Simulation summary

When Al₃PSb₂ (space group P3m1, No. 156) is calculated with GW (G0W0 from LDA), the calculated Eg is 0.51 eV.
We ran DFT-PBEsol on Zn₂STe (space group R3m, No. 160) (uniaxial ε_[0001] = -1.5%, ε⊥ = 0) and found that its calculated Eg is 0.32 eV. In experiments on unstrained ZnS0.5Te0.5 (alloy), the band gap is 2.36 eV.